{"formula": "OsLu₄", "sg": "I4/mmm", "xc": "PBEsol", "volume [Å3/atom]": 24.0}
{"formula": "Cu₄Pr₂CaP₄", "sg": "P3̄m1", "xc": "r2SCAN", "remark": "4f levels left out", "computed VBM–CBM gap [eV]": 0.00}
{"formula": "Li5NiCuSi2", "sg": "P3m1", "xc": "PBEsol", "ρ [g/cm3]": 3.09, "DOS(EF) [per eV per atom]": 0.42}
{"formula": "Nb2PN", "sg": "P-6m2", "xc": "r2SCAN+rVV10", "volume [Å3/atom]": 13.2}
{"formula": "Zr₄C₃Se", "sg": "R3̄m", "xc": "PBEsol", "volume [Å3/atom]": 14.4}
{"formula": "fluorite-type RhH₂", "xc": "PBEsol", "ω_log [meV]": 29.5, "product λ⟨ω²⟩ of EPC constant and mean square phonon frequency [meV²]": 1529}
{"formula": "Cd₄Pt₄Pd", "sg": "I4/mmm", "xc": "PBEsol with the coupling to phonons", "Sommerfeld constant γ [mJ/(mol K²)]": 8.99}
{"formula": "PbGe₂Br₃Cl₃", "sg": "P31m", "xc": "rev-vdW-DF2", "magnetization M [μB/atom]": 0.00}
{"formula": "AuPb₂BaO₆", "sg": "Cmmm", "xc": "PBEsol", "volume [Å3/atom]": 15.9}
{"formula": "Mg₄As₂Te", "sg": "R3̄m", "xc": "r2SCAN+rVV10", "ρ [g/cm3]": 3.96, "E_coh per atom [eV per atom]": 3.10}
{"formula": "Tl2MgBr2Cl2", "sg": "I4/mmm", "xc": "r2SCAN+rVV10", "ρ [g/cm3]": 5.51, "energy relative to the most stable decomposition products [meV atom⁻¹]": 15, "E_coh per atom [eV per atom]": 3.22}
{"formula": "Re₂WTi", "sg": "Fm3̄m", "xc": "r2SCAN", "ρ [g/cm3]": 16.58, "E_coh per atom [eV per atom]": 7.33, "DOS(EF) [per eV per atom]": 0.272}
{"formula": "PI₃", "sg": "P6₃cm", "measured": "PI3 (P63): formation enthalpy = -45.61 kJ/mol, or -0.11817 eV/atom (298 K)", "xc": "r2SCAN+rVV10", "enthalpy of formation [eV per atom]": -0.06}
{"formula": "Nb₂OCl₇", "sg": "P1̄", "xc": "r2SCAN+D4", "magnetization M [μB/atom]": 0.00}
{"formula": "NaTlSe2", "sg": "R-3m", "xc": "r2SCAN", "high-frequency dielectric constant": 8.92, "wavenumber of the softest optical phonon [cm^-1]": 51, "max. Gamma-point phonon frequency (incl. LO/TO splitting) [cm^-1]": 199, "mean Born effective charge Z* of thallium [e]": 3.68, "largest principal refractive index": 3.19}
{"formula": "Na₃NXe", "sg": "Pm3̄m", "case": "temperature: 300", "xc": "Boltzmann equation in r2SCAN+rVV10", "average lattice thermal conductivity at 300 K (r2SCAN+rVV10) [W/m·K]": 1.67, "κ_lat along the lowest-conductivity axis (T = 300 K, BTE, r²SCAN) [W/m·K]": 1.67, "r2SCAN Boltzmann-transport lattice thermal conductivity anisotropy (highest/lowest direction) at 300 K": 1.00, "r2SCAN BTE mode-averaged phonon linewidth normalized by frequency at 300 K [%]": 4.5, "coherence fraction κC/(κP + κC) at 300 K from r2SCAN BTE calculations [%]": 10}
{"formula": "AuNaS₂", "sg": "P4/mbm", "xc": "r2SCAN", "remark": "without LO-TO splitting", "ω_max(Γ) [cm^-1]": 335}
{"formula": "CdNaF₃", "sg": "Pnma", "xc": "HSE06", "computed Eg^dir [eV]": 5.34}
{"formula": "FeBaNaH₇", "sg": "C222₁", "xc": "r2SCAN", "volume [Å3/atom]": 11.4}
{"formula": "AlTi₂B₂", "sg": "Cmmm", "xc": "r2SCAN", "energy relative to the most stable decomposition products [meV atom⁻¹]": 23, "DOS(EF) [per eV per atom]": 0.33}
{"formula": "beta-Li3PO4", "sg": "Pmn21", "measured": "density = 2.48 g/cm³ (lithiophosphate, X-ray)", "xc": "r2SCAN", "ρ [g/cm3]": 2.51, "energy relative to the most stable decomposition products [meV atom⁻¹]": -151, "E_coh per atom [eV per atom]": 5.02}
{"formula": "K4SbTe7", "sg": "P-4m2", "xc": "r2SCAN+rVV10", "maximum local magnetic moment [μ_B]": 0.06, "magnetization [T]": 0.00, "unsigned degree of spin polarisation at EF [%]": 2}
{"formula": "WSc₂Ba₃O₉", "sg": "P3̄m1", "xc": "HSE06", "enthalpy of formation [eV per atom]": -3.13}
{"formula": "KH₃ClF₃", "sg": "R3", "case": "gap: G0W0", "xc": "the Bethe-Salpeter equation (on r2SCAN's bands)", "BSE-calculated electron–hole binding energy of the lowest-lying spin-singlet exciton [eV]": 1.948, "E(first bright exciton) − E(S1) [meV]": 0.000, "E(first non-dark singlet) − E(S1) [meV]": 0.000, "total oscillator strength density of the lowest-lying bright exciton [per nm³]": 0.79, "lowest bright exciton oscillator strength for optimally polarised light [per nm³]": 2.4, "singlet–triplet energy gap ΔEST [meV]": 325.5}